We ran DFT-PBE on InBNP in P3m1 (at p = 5 GPa) (remark: without LO-TO splitting) and found that its highest-frequency Γ mode without LO–TO splitting is 934 1/cm.